Calculated properties

Compound & Space group & Method & Result & measured \\
\hline
Gd6NiAl2 & No. 71 & DFT-r2SCAN & density 7.21 g/cm³; energy above competing phases 50 meV/atom; cohesive energy 4.25 eV/atom; states at Fermi level 0.65 per eV per atom & - \\
TlCaF5 & No. 123 & optB86b-vdW & density 6.54 g/cm³; energy above competing phases 86 meV/atom & - \\
PdO & Fm-3m & DFT-r2SCAN & density 8.87 g/cm³; energy above competing phases 420 meV/atom; cohesive energy 3.64 eV/atom & PdO (P42/mmc): density = 8.3 g/cm³, cohesive energy = 741 kJ/mol (heats of formation) \\
H2SiO & No. 63 & r2SCAN+D4 & density 1.61 g/cm³; energy above competing phases 62 meV/atom & - \\